Crystal	System	Method	Remark	Lowest spin population on an individual chlorine atom from Hirshfeld analysis	Highest chlorine atomic spin population (Hirshfeld)
gaseous WH2Cl3	name: trichlorodihydridotungsten	ωB97X-D3(BJ)	a structure keeps a stray imaginary mode	0.04	0.10
gaseous TaF2Cl3⁻	doublet, anion of: trichlorodifluorotantalum	ωB97X-D3(BJ)	-	0.06	0.07